Computed values

* InGaZnO₄ quenched into the amorphous state at 3 K ps⁻¹, O atom (bonded to 1 Ga and 2 Zn; 2.89 Å from the defect) at interstitial H (charge +1; as a hydroxyl; nearest metals Ga at 2.5 Å, Zn at 2.7 Å, Zn at 2.7 Å, In at 2.8 Å and Zn at 2.8 Å): LAK on r2SCAN geometries (remark: such values missed their lab check; a learned potential made the glass) ¹⁷O C_Q 5.23 MHz